| Formula | Space group | Functional | Remark | Formation energy [eV per atom] | measured |
|---|---|---|---|---|---|
| La2AlSi | Amm2 | DFT-r2SCAN | - | -0.66 | - |
| AuCu2In | P4/mmm | MACE-MPA-0 (machine-learned potential) | - | -0.04 | - |
| P2PbZn | I-42d | SevenNet-l3i5+D3(BJ) (machine-learned potential) | - | 0.08 | - |
| N4TiV2W | P3m1 | PET-OMAD-S (machine-learned potential) | - | -1.27 | - |
| CaCuAg | Imma | r²SCAN+rVV10 | - | -0.12 | - |
| CaAl2Se4 | Cccm | TPSS | doubtful: it includes the strain energy of another functional's geometry | -1.28 | - |
| Au2ClCs2HRb2 | P2/m | DFT-HSE06 | - | -0.65 | - |
| CN2VZr2 | Imm2 | DFT-r2SCAN | - | -1.36 | - |
| MoPt4W | P4/mmm | DFT (LDA) | - | -0.35 | - |
| K2PtTe2 | Cmc2_1 | DFT-PBEsol | - | -0.77 | - |
| Al2As3Ga2P | Fmm2 | SCAN | doubtful: it includes the strain energy of another functional's geometry | -0.51 | - |
| NiSi | Immm | DFT-HSE06 | doubtful: it relaxed to a cell whose proportions differ from the given one's by over 8% | -0.36 | NiSi (Pnma): formation enthalpy = -89.9 kJ/mol (298 K) |